We ran r²SCAN+rVV10 on C15H9ClO (space group P21) and found that its quadrupole coupling size (Cl) is 67.1 MHz and its highest NQR line (Cl) is 33.6 MHz.